PtVO$_4$ (space group I4$_1$md) by r2SCAN+U+rVV10 -> volume 10 Å³ per atom
C$_{17}$H$_{17}$O$_2$N (space group P$\bar{1}$) by r2SCAN+D4 -> volume 9 Å³ per atom